Simulation summary

Compound; Symmetry; System; Method; Result
BaSi2S5; I-42d, no. 122; start: r²SCAN; G0W0 from r2SCAN; "smallest direct quasiparticle gap from G0W0 on top of r2SCAN 4.83 eV; offset of the smallest direct gap above the band gap in G0W0 starting from r2SCAN 0.02 eV"
ScTeI; Pmmn; -; rev-vdW-DF2; net spin moment 0.0 μB per atom
MgBe3C2; P4/nmm, no. 129; -; r2SCAN+rVV10; formation energy per atom -0.1 eV per atom
RbGaSnTe4; I222, no. 23; -; an optimally tuned hybrid (PBE-based); "tuned short-range exact-exchange admixture 32.5 %; ⟨r²⟩ − ⟨r⟩² of the Wannier function used for tuning 2.88 Å²"